Computed values

Formula; Symmetry; Case; Functional; Remark; Result
Ag3AuCu2Sn2; Pm; +3% biaxial strain in the (010) plane; PBE+D3; -; density of states within about 0.2 eV of the Fermi energy 0.263 states/eV per atom
Co2Pd2Mn; R3m; ε_biax = +2.4% in the (0001) plane, all other strains zero; GGA-PBEsol; doubtful; "density of states within about 0.2 eV of the Fermi energy 0.975 states/eV per atom; largest single-site spin moment (m_max) 3.438 μ_B; strain energy 18.04 meV atom⁻¹"